First-principles data

* NiPdSi (space group P-62m), (10-10) surface, ending in Pd over Si: r2SCAN outward shift δz of outer Pd atoms with respect to mid-slab -0.15 Å